Relaxed structures from a DFT study of O2 adsorbed on bare tetragonal W2N(001), of the β-Mo2N type

They can include metastable forms and reference structures, such as a clean host or a free molecule. Learned potentials proposed many of the starting structures, and made any amorphous part.

A slab (N32O2W64, net moment 0.3 μB), relaxed in r2SCAN+rVV10 with the first 48 atoms held:
98
Lattice="12.1025 0 0 0 12.1025 0 0 0 23" pbc="T T F"
W 3.026 0 5
W 9.077 0 5
W 0 3.026 5
W 6.051 3.026 5
W 3.026 6.051 5
W 9.077 6.051 5
W 0 9.077 5
W 6.051 9.077 5
N 4.538 1.513 5.143
N 10.59 1.513 5.143
N 1.513 4.538 5.143
N 7.564 4.538 5.143
N 4.538 7.564 5.143
N 10.59 7.564 5.143
N 1.513 10.59 5.143
N 7.564 10.59 5.143
W 0 0 5.286
W 6.051 0 5.286
W 3.026 3.026 5.286
W 9.077 3.026 5.286
W 0 6.051 5.286
W 6.051 6.051 5.286
W 3.026 9.077 5.286
W 9.077 9.077 5.286
W 1.513 1.513 6.96
W 7.564 1.513 6.96
W 4.538 4.538 6.96
W 10.59 4.538 6.96
W 1.513 7.564 6.96
W 7.564 7.564 6.96
W 4.538 10.59 6.96
W 10.59 10.59 6.96
N 3.026 0 7.103
N 9.077 0 7.103
N 0 3.026 7.103
N 6.051 3.026 7.103
N 3.026 6.051 7.103
N 9.077 6.051 7.103
N 0 9.077 7.103
N 6.051 9.077 7.103
W 4.538 1.513 7.246
W 10.59 1.513 7.246
W 1.513 4.538 7.246
W 7.564 4.538 7.246
W 4.538 7.564 7.246
W 10.59 7.564 7.246
W 1.513 10.59 7.246
W 7.564 10.59 7.246
W 6.067 0.017 9.031
N 1.518 1.51 9.073
N 7.557 1.518 9.054
W 3.032 3.028 9.138
N 4.542 4.547 9.073
N 10.576 4.534 9.08
W 12.091 6.045 9.136
W 6.059 6.051 9.138
N 1.508 7.566 9.081
N 7.571 7.56 9.072
W 9.086 9.064 9.141
N 4.554 10.592 9.09
N 10.592 10.593 9.072
W 0.006 12.092 9.136
W 9.062 3.026 9.15
W 3.049 9.082 9.156
W 0.007 3.038 9.333
W 6.085 3.07 9.337
W 3.026 6.065 9.343
W 6.036 9.07 9.341
W 12.095 9.076 9.338
W 9.07 12.099 9.329
W 3.025 0 9.354
W 9.071 6.049 9.35
W 7.562 10.606 10.95
W 4.558 1.401 11.033
W 10.614 1.497 10.973
W 1.505 4.551 10.981
W 7.548 4.556 10.994
W 4.543 7.555 10.986
W 10.598 7.556 10.981
W 1.454 10.582 10.958
W 1.475 1.601 11.073
W 7.641 1.569 11.066
W 4.494 4.531 11.077
W 10.594 4.54 11.085
W 1.494 7.577 11.082
W 7.551 7.596 11.079
W 10.541 10.594 11.075
N 6.116 12.078 11.148
W 4.419 10.603 11.174
N 0.008 12.101 11.347
N 3.013 3.032 11.355
N 9.109 3.051 11.381
N 6.042 6.045 11.354
N 0.002 6.055 11.361
N 2.99 9.047 11.38
N 9.081 9.06 11.364
O 4.193 0.774 12.875
O 4.117 11.409 12.933

A slab (N32O2W64), relaxed in r2SCAN+rVV10 with the first 48 atoms held:
98
Lattice="12.1025 0 0 0 12.1025 0 0 0 23" pbc="T T F"
W 3.026 0 5
W 9.077 0 5
W 0 3.026 5
W 6.051 3.026 5
W 3.026 6.051 5
W 9.077 6.051 5
W 0 9.077 5
W 6.051 9.077 5
N 4.538 1.513 5.143
N 10.59 1.513 5.143
N 1.513 4.538 5.143
N 7.564 4.538 5.143
N 4.538 7.564 5.143
N 10.59 7.564 5.143
N 1.513 10.59 5.143
N 7.564 10.59 5.143
W 0 0 5.286
W 6.051 0 5.286
W 3.026 3.026 5.286
W 9.077 3.026 5.286
W 0 6.051 5.286
W 6.051 6.051 5.286
W 3.026 9.077 5.286
W 9.077 9.077 5.286
W 1.513 1.513 6.96
W 7.564 1.513 6.96
W 4.538 4.538 6.96
W 10.59 4.538 6.96
W 1.513 7.564 6.96
W 7.564 7.564 6.96
W 4.538 10.59 6.96
W 10.59 10.59 6.96
N 3.026 0 7.103
N 9.077 0 7.103
N 0 3.026 7.103
N 6.051 3.026 7.103
N 3.026 6.051 7.103
N 9.077 6.051 7.103
N 0 9.077 7.103
N 6.051 9.077 7.103
W 4.538 1.513 7.246
W 10.59 1.513 7.246
W 1.513 4.538 7.246
W 7.564 4.538 7.246
W 4.538 7.564 7.246
W 10.59 7.564 7.246
W 1.513 10.59 7.246
W 7.564 10.59 7.246
W 3.002 3.006 8.961
W 3.049 9.096 8.961
W 12.083 0.015 9.146
N 1.513 1.523 9.054
N 7.554 1.502 9.079
W 9.064 3.026 9.131
N 10.571 4.531 9.074
N 7.583 7.571 9.074
W 9.09 9.077 9.131
N 4.538 10.58 9.054
N 10.6 10.6 9.078
W 6.071 12.087 9.146
N 4.544 4.512 9.156
W 12.087 6.042 9.151
W 6.067 6.061 9.15
N 1.508 7.59 9.156
W 3.025 0 9.29
W 9.077 0 9.344
W 12.066 2.977 9.319
W 3.026 6.051 9.333
W 6.087 9.126 9.319
W 6.081 3.076 9.369
W 9.077 6.051 9.363
W 12.073 9.027 9.369
W 4.505 1.477 10.914
W 1.547 10.625 10.914
W 10.579 1.537 10.983
N 2.984 2.811 11.017
W 1.672 4.46 11.049
W 7.588 4.52 10.997
W 4.379 7.642 11.05
W 10.566 7.583 10.997
N 3.067 9.291 11.017
W 7.575 10.565 10.983
W 1.395 1.354 11.061
W 7.568 1.547 11.082
W 10.67 4.512 11.075
W 7.484 7.59 11.075
W 10.585 10.556 11.082
W 4.656 10.748 11.06
W 4.533 4.782 11.21
W 1.518 7.32 11.21
N 6.16 0.064 11.412
N 9.106 3.047 11.368
N 12.069 6.019 11.394
N 6.085 6.083 11.395
N 9.048 9.055 11.368
N 11.993 12.038 11.412
O 3.148 4.771 12.458
O 2.903 7.332 12.458

A slab (N32O2W64), relaxed in rev-vdW-DF2 with the first 48 atoms held:
98
Lattice="12.1522 0 0 0 12.1522 0 0 0 23.0943" pbc="T T F"
W 3.038 0 5.02
W 9.114 0 5.02
W 0 3.038 5.02
W 6.076 3.038 5.02
W 3.038 6.076 5.02
W 9.114 6.076 5.02
W 0 9.114 5.02
W 6.076 9.114 5.02
N 4.557 1.519 5.164
N 10.633 1.519 5.164
N 1.519 4.557 5.164
N 7.595 4.557 5.164
N 4.557 7.595 5.164
N 10.633 7.595 5.164
N 1.519 10.633 5.164
N 7.595 10.633 5.164
W 0 0 5.308
W 6.076 0 5.308
W 3.038 3.038 5.308
W 9.114 3.038 5.308
W 0 6.076 5.308
W 6.076 6.076 5.308
W 3.038 9.114 5.308
W 9.114 9.114 5.308
W 1.519 1.519 6.989
W 7.595 1.519 6.989
W 4.557 4.557 6.989
W 10.633 4.557 6.989
W 1.519 7.595 6.989
W 7.595 7.595 6.989
W 4.557 10.633 6.989
W 10.633 10.633 6.989
N 3.038 0 7.132
N 9.114 0 7.132
N 0 3.038 7.132
N 6.076 3.038 7.132
N 3.038 6.076 7.132
N 9.114 6.076 7.132
N 0 9.114 7.132
N 6.076 9.114 7.132
W 4.557 1.519 7.276
W 10.633 1.519 7.276
W 1.519 4.557 7.276
W 7.595 4.557 7.276
W 4.557 7.595 7.276
W 10.633 7.595 7.276
W 1.519 10.633 7.276
W 7.595 10.633 7.276
W 6.081 12.147 9.036
N 1.517 1.516 9.102
N 7.585 1.518 9.095
W 3.029 3.042 9.133
N 4.56 4.56 9.099
N 10.626 4.555 9.129
N 1.517 7.596 9.106
N 7.596 7.596 9.116
W 3.03 9.114 9.076
N 4.556 10.641 9.13
N 10.633 10.632 9.113
W 9.101 3.032 9.19
W 6.081 6.081 9.181
W 12.143 6.089 9.183
W 9.112 9.109 9.178
W 0.009 12.146 9.181
W 9.121 0.001 9.378
W 0.006 3.045 9.386
W 6.114 3.082 9.364
W 3.03 6.072 9.375
W 9.105 6.073 9.389
W 0.01 9.125 9.38
W 6.062 9.128 9.395
W 3.024 12.11 9.394
W 10.647 1.516 11.037
W 1.504 4.574 11.034
W 7.582 4.562 11.047
W 4.522 7.582 11.011
W 10.62 7.609 11.038
W 1.527 10.606 11.03
W 7.621 10.653 11.006
W 1.54 1.528 11.112
W 7.664 1.575 11.118
W 4.539 4.556 11.111
W 10.632 4.554 11.143
W 1.454 7.527 11.131
W 7.578 7.599 11.129
W 10.645 10.643 11.127
N 3.009 9.08 11.227
N 6.137 12.146 11.182
W 4.595 1.509 11.328
N 2.983 3.099 11.34
N 0.021 0.007 11.391
N 9.137 3.06 11.431
N 6.063 6.068 11.403
N 12.106 6.07 11.426
N 9.12 9.117 11.39
W 4.617 10.57 11.429
O 4.57 1.456 13.056
O 4.758 10.432 13.137

A slab (N32O2W64), relaxed in vdW-DF2 with the first 48 atoms held:
98
Lattice="12.4571 0 0 0 12.4571 0 0 0 23.6739" pbc="T T F"
W 3.115 0 5.146
W 9.343 0 5.146
W 0 3.115 5.146
W 6.228 3.115 5.146
W 3.115 6.228 5.146
W 9.343 6.228 5.146
W 0 9.343 5.146
W 6.228 9.343 5.146
N 4.671 1.557 5.294
N 10.9 1.557 5.294
N 1.557 4.671 5.294
N 7.786 4.671 5.294
N 4.671 7.786 5.294
N 10.9 7.786 5.294
N 1.557 10.9 5.294
N 7.786 10.9 5.294
W 0 0 5.441
W 6.228 0 5.441
W 3.115 3.115 5.441
W 9.343 3.115 5.441
W 0 6.228 5.441
W 6.228 6.228 5.441
W 3.115 9.343 5.441
W 9.343 9.343 5.441
W 1.557 1.557 7.164
W 7.786 1.557 7.164
W 4.671 4.671 7.164
W 10.9 4.671 7.164
W 1.557 7.786 7.164
W 7.786 7.786 7.164
W 4.671 10.9 7.164
W 10.9 10.9 7.164
N 3.115 0 7.311
N 9.343 0 7.311
N 0 3.115 7.311
N 6.228 3.115 7.311
N 3.115 6.228 7.311
N 9.343 6.228 7.311
N 0 9.343 7.311
N 6.228 9.343 7.311
W 4.671 1.557 7.458
W 10.9 1.557 7.458
W 1.557 4.671 7.458
W 7.786 4.671 7.458
W 4.671 7.786 7.458
W 10.9 7.786 7.458
W 1.557 10.9 7.458
W 7.786 10.9 7.458
W 6.249 12.448 9.188
N 7.77 1.539 9.329
N 4.717 4.691 9.345
W 6.253 6.243 9.316
N 1.546 7.783 9.332
W 3.084 9.317 9.333
W 0.018 12.45 9.348
N 1.594 1.547 9.357
W 3.093 3.109 9.387
W 9.35 3.117 9.406
N 10.892 4.681 9.366
W 12.432 6.247 9.362
N 7.794 7.805 9.352
W 9.355 9.332 9.408
N 4.682 10.922 9.427
N 10.918 10.916 9.358
W 6.318 3.195 9.641
W 9.377 0.034 9.659
W 12.44 3.101 9.664
W 3.086 6.181 9.652
W 9.325 6.234 9.68
W 12.431 9.332 9.664
W 6.203 9.368 9.708
W 3.103 12.371 9.761
W 10.977 1.498 11.338
W 7.699 4.747 11.342
W 1.466 4.758 11.318
W 4.741 7.661 11.288
W 10.932 7.765 11.33
W 1.493 10.965 11.333
W 7.782 11.001 11.275
N 6.391 0.046 11.393
W 1.562 1.65 11.429
W 7.933 1.742 11.408
W 4.472 4.485 11.409
W 10.855 4.637 11.439
W 1.512 7.734 11.41
W 7.843 7.898 11.429
W 10.781 10.825 11.433
W 4.869 1.423 11.606
N 6.209 6.193 11.575
N 2.993 9.205 11.622
N 12.439 12.422 11.617
N 2.893 3.185 11.73
N 12.381 6.238 11.685
W 4.512 10.566 11.747
N 9.414 3.178 11.755
N 9.334 9.33 11.761
O 4.574 1.358 13.326
O 4.958 10.652 13.432

A slab (N32O2W64), relaxed in RPBE with the first 48 atoms held:
98
Lattice="12.2417 0 0 0 12.2417 0 0 0 23.2645" pbc="T T F"
W 3.061 0 5.057
W 9.181 0 5.057
W 0 3.061 5.057
W 6.121 3.061 5.057
W 3.061 6.121 5.057
W 9.181 6.121 5.057
W 0 9.181 5.057
W 6.121 9.181 5.057
N 4.59 1.53 5.202
N 10.712 1.53 5.202
N 1.53 4.59 5.202
N 7.651 4.59 5.202
N 4.59 7.651 5.202
N 10.712 7.651 5.202
N 1.53 10.712 5.202
N 7.651 10.712 5.202
W 0 0 5.347
W 6.121 0 5.347
W 3.061 3.061 5.347
W 9.181 3.061 5.347
W 0 6.121 5.347
W 6.121 6.121 5.347
W 3.061 9.181 5.347
W 9.181 9.181 5.347
W 1.53 1.53 7.04
W 7.651 1.53 7.04
W 4.59 4.59 7.04
W 10.712 4.59 7.04
W 1.53 7.651 7.04
W 7.651 7.651 7.04
W 4.59 10.712 7.04
W 10.712 10.712 7.04
N 3.061 0 7.185
N 9.181 0 7.185
N 0 3.061 7.185
N 6.121 3.061 7.185
N 3.061 6.121 7.185
N 9.181 6.121 7.185
N 0 9.181 7.185
N 6.121 9.181 7.185
W 4.59 1.53 7.329
W 10.712 1.53 7.329
W 1.53 4.59 7.329
W 7.651 4.59 7.329
W 4.59 7.651 7.329
W 10.712 7.651 7.329
W 1.53 10.712 7.329
W 7.651 10.712 7.329
W 6.127 12.233 9.11
N 1.533 1.525 9.171
N 7.646 1.529 9.159
W 3.052 3.062 9.215
N 4.598 4.596 9.167
N 10.705 4.59 9.198
N 1.525 7.651 9.171
N 7.654 7.654 9.182
W 3.052 9.184 9.167
N 4.593 10.72 9.197
N 10.714 10.711 9.182
W 9.171 3.057 9.265
W 6.128 6.125 9.258
W 12.228 6.134 9.256
W 9.181 9.175 9.259
W 0.013 12.232 9.26
W 9.19 0.002 9.449
W 6.163 3.104 9.435
W 3.047 6.111 9.443
W 0.007 3.068 9.458
W 9.172 6.119 9.462
W 0.009 9.19 9.451
W 6.108 9.199 9.47
W 3.05 12.197 9.476
W 10.738 1.522 11.111
W 1.509 4.616 11.109
W 7.629 4.605 11.122
W 4.563 7.625 11.083
W 10.7 7.665 11.115
W 1.534 10.691 11.109
W 7.681 10.738 11.083
W 1.552 1.555 11.189
W 7.726 1.602 11.191
W 4.552 4.573 11.186
W 10.705 4.586 11.22
W 1.468 7.585 11.202
W 7.635 7.658 11.203
W 10.716 10.719 11.202
N 3.025 9.138 11.348
N 6.193 12.231 11.278
W 4.66 1.504 11.422
N 0.024 0.005 11.498
N 2.991 3.127 11.45
N 9.206 3.084 11.533
N 6.101 6.107 11.506
N 12.194 6.119 11.527
N 9.187 9.181 11.502
W 4.636 10.614 11.522
O 4.604 1.469 13.156
O 4.815 10.489 13.234

A slab (N32O2W64), relaxed in rev-vdW-DF2 with the first 48 atoms held:
98
Lattice="12.1522 0 0 0 12.1522 0 0 0 23.0943" pbc="T T F"
W 3.038 0 5.02
W 9.114 0 5.02
W 0 3.038 5.02
W 6.076 3.038 5.02
W 3.038 6.076 5.02
W 9.114 6.076 5.02
W 0 9.114 5.02
W 6.076 9.114 5.02
N 4.557 1.519 5.164
N 10.633 1.519 5.164
N 1.519 4.557 5.164
N 7.595 4.557 5.164
N 4.557 7.595 5.164
N 10.633 7.595 5.164
N 1.519 10.633 5.164
N 7.595 10.633 5.164
W 0 0 5.308
W 6.076 0 5.308
W 3.038 3.038 5.308
W 9.114 3.038 5.308
W 0 6.076 5.308
W 6.076 6.076 5.308
W 3.038 9.114 5.308
W 9.114 9.114 5.308
W 1.519 1.519 6.989
W 7.595 1.519 6.989
W 4.557 4.557 6.989
W 10.633 4.557 6.989
W 1.519 7.595 6.989
W 7.595 7.595 6.989
W 4.557 10.633 6.989
W 10.633 10.633 6.989
N 3.038 0 7.132
N 9.114 0 7.132
N 0 3.038 7.132
N 6.076 3.038 7.132
N 3.038 6.076 7.132
N 9.114 6.076 7.132
N 0 9.114 7.132
N 6.076 9.114 7.132
W 4.557 1.519 7.276
W 10.633 1.519 7.276
W 1.519 4.557 7.276
W 7.595 4.557 7.276
W 4.557 7.595 7.276
W 10.633 7.595 7.276
W 1.519 10.633 7.276
W 7.595 10.633 7.276
N 1.519 1.519 9.131
N 7.592 1.518 9.105
W 9.101 3.047 9.074
N 4.556 4.554 9.105
N 10.632 4.558 9.136
W 6.085 6.063 9.075
W 12.142 6.089 9.076
N 1.52 7.598 9.105
N 7.596 7.594 9.136
W 9.127 9.104 9.075
N 4.557 10.633 9.131
N 10.636 10.634 9.105
W 12.149 0.004 9.194
W 3.034 3.041 9.193
W 3.042 9.111 9.193
W 6.079 12.148 9.194
W 3.038 0 9.385
W 9.114 0 9.37
W 6.078 3.04 9.371
W 12.131 3.059 9.394
W 3.038 6.075 9.37
W 9.114 6.076 9.432
W 6.097 9.093 9.393
W 12.149 9.111 9.371
W 4.547 1.509 11.029
W 10.59 1.532 11.008
W 7.55 4.511 11.004
W 1.506 4.6 11.009
W 4.57 7.552 11.008
W 10.678 7.641 11.004
W 1.529 10.643 11.029
W 7.638 10.619 11.008
W 7.528 1.447 11.123
W 1.51 1.528 11.139
W 4.486 4.491 11.123
W 1.59 7.661 11.124
W 4.566 10.625 11.139
W 10.7 10.705 11.123
N 9.081 3.013 11.219
N 6.051 6.043 11.22
N 0.025 6.11 11.22
N 9.147 9.139 11.219
N 0.019 0.031 11.424
N 3.007 3.019 11.423
W 10.605 4.584 11.426
W 7.622 7.568 11.426
N 3.069 9.133 11.423
N 6.057 12.121 11.424
O 10.541 4.648 13.146
O 7.683 7.508 13.146

A slab (N32O2W64), relaxed in vdW-DF2 with the first 48 atoms held:
98
Lattice="12.4571 0 0 0 12.4571 0 0 0 23.6739" pbc="T T F"
W 3.115 0 5.146
W 9.343 0 5.146
W 0 3.115 5.146
W 6.228 3.115 5.146
W 3.115 6.228 5.146
W 9.343 6.228 5.146
W 0 9.343 5.146
W 6.228 9.343 5.146
N 4.671 1.557 5.294
N 10.9 1.557 5.294
N 1.557 4.671 5.294
N 7.786 4.671 5.294
N 4.671 7.786 5.294
N 10.9 7.786 5.294
N 1.557 10.9 5.294
N 7.786 10.9 5.294
W 0 0 5.441
W 6.228 0 5.441
W 3.115 3.115 5.441
W 9.343 3.115 5.441
W 0 6.228 5.441
W 6.228 6.228 5.441
W 3.115 9.343 5.441
W 9.343 9.343 5.441
W 1.557 1.557 7.164
W 7.786 1.557 7.164
W 4.671 4.671 7.164
W 10.9 4.671 7.164
W 1.557 7.786 7.164
W 7.786 7.786 7.164
W 4.671 10.9 7.164
W 10.9 10.9 7.164
N 3.115 0 7.311
N 9.343 0 7.311
N 0 3.115 7.311
N 6.228 3.115 7.311
N 3.115 6.228 7.311
N 9.343 6.228 7.311
N 0 9.343 7.311
N 6.228 9.343 7.311
W 4.671 1.557 7.458
W 10.9 1.557 7.458
W 1.557 4.671 7.458
W 7.786 4.671 7.458
W 4.671 7.786 7.458
W 10.9 7.786 7.458
W 1.557 10.9 7.458
W 7.786 10.9 7.458
W 9.326 3.139 9.246
W 6.253 6.212 9.247
W 12.432 6.246 9.248
W 9.36 9.318 9.246
W 12.45 0.002 9.426
N 1.557 1.557 9.379
N 7.797 1.575 9.354
W 3.112 3.122 9.426
N 4.689 4.682 9.354
N 10.899 4.672 9.383
N 1.54 7.775 9.354
N 7.786 7.785 9.383
W 3.116 9.335 9.426
N 4.671 10.9 9.379
N 10.889 10.882 9.354
W 6.236 12.455 9.426
W 3.114 0 9.674
W 9.343 0 9.653
W 6.213 3.099 9.662
W 12.431 3.141 9.681
W 3.114 6.228 9.654
W 9.343 6.228 9.72
W 6.255 9.316 9.681
W 0.015 9.358 9.663
W 4.657 1.543 11.32
W 10.819 1.597 11.292
W 7.738 4.624 11.282
W 1.517 4.752 11.293
W 4.711 7.705 11.292
W 10.947 7.833 11.282
W 1.572 10.914 11.32
W 7.867 10.859 11.293
W 7.671 1.415 11.43
W 1.539 1.575 11.442
N 9.299 3.09 11.444
W 4.53 4.557 11.431
N 6.205 6.185 11.446
N 0.024 6.272 11.446
W 1.699 7.9 11.431
N 9.386 9.367 11.445
W 4.689 10.882 11.441
W 11.015 11.043 11.431
N 0.049 0.062 11.743
N 3.053 3.066 11.742
N 3.176 9.391 11.742
N 6.18 12.395 11.743
W 10.861 4.71 11.753
W 7.824 7.747 11.753
O 10.796 4.774 13.491
O 7.885 7.686 13.491

A slab (N32O2W64), relaxed in RPBE with the first 48 atoms held:
98
Lattice="12.2417 0 0 0 12.2417 0 0 0 23.2645" pbc="T T F"
W 3.061 0 5.057
W 9.181 0 5.057
W 0 3.061 5.057
W 6.121 3.061 5.057
W 3.061 6.121 5.057
W 9.181 6.121 5.057
W 0 9.181 5.057
W 6.121 9.181 5.057
N 4.59 1.53 5.202
N 10.712 1.53 5.202
N 1.53 4.59 5.202
N 7.651 4.59 5.202
N 4.59 7.651 5.202
N 10.712 7.651 5.202
N 1.53 10.712 5.202
N 7.651 10.712 5.202
W 0 0 5.347
W 6.121 0 5.347
W 3.061 3.061 5.347
W 9.181 3.061 5.347
W 0 6.121 5.347
W 6.121 6.121 5.347
W 3.061 9.181 5.347
W 9.181 9.181 5.347
W 1.53 1.53 7.04
W 7.651 1.53 7.04
W 4.59 4.59 7.04
W 10.712 4.59 7.04
W 1.53 7.651 7.04
W 7.651 7.651 7.04
W 4.59 10.712 7.04
W 10.712 10.712 7.04
N 3.061 0 7.185
N 9.181 0 7.185
N 0 3.061 7.185
N 6.121 3.061 7.185
N 3.061 6.121 7.185
N 9.181 6.121 7.185
N 0 9.181 7.185
N 6.121 9.181 7.185
W 4.59 1.53 7.329
W 10.712 1.53 7.329
W 1.53 4.59 7.329
W 7.651 4.59 7.329
W 4.59 7.651 7.329
W 10.712 7.651 7.329
W 1.53 10.712 7.329
W 7.651 10.712 7.329
N 1.529 1.531 9.2
N 7.646 1.527 9.171
W 9.168 3.073 9.159
N 4.587 4.585 9.171
N 10.709 4.593 9.203
W 6.133 6.108 9.16
W 12.229 6.134 9.161
N 7.653 7.649 9.203
N 1.534 7.657 9.171
W 9.194 9.168 9.159
N 4.591 10.711 9.2
N 10.717 10.714 9.171
W 12.24 0.007 9.269
W 3.053 3.062 9.268
W 3.067 9.18 9.268
W 6.123 12.235 9.269
W 9.181 0 9.44
W 6.12 3.06 9.441
W 3.06 6.12 9.44
W 0.001 9.182 9.441
W 3.06 0 9.459
W 12.218 3.084 9.469
W 9.181 6.121 9.514
W 6.144 9.158 9.469
W 4.58 1.52 11.105
W 10.663 1.545 11.084
W 7.602 4.541 11.081
W 1.516 4.639 11.084
W 4.605 7.603 11.084
W 10.761 7.7 11.082
W 1.54 10.721 11.105
W 7.7 10.696 11.084
W 1.521 1.539 11.216
W 7.581 1.454 11.196
W 4.515 4.521 11.196
W 1.606 7.721 11.196
W 4.599 10.703 11.216
W 10.781 10.788 11.196
N 9.143 3.031 11.328
N 6.092 6.082 11.329
N 0.029 6.159 11.33
N 9.22 9.21 11.328
N 0.019 0.033 11.526
N 3.028 3.041 11.525
W 10.687 4.615 11.518
W 7.675 7.627 11.518
N 3.093 9.2 11.525
N 6.102 12.209 11.526
O 10.634 4.668 13.246
O 7.725 7.577 13.246
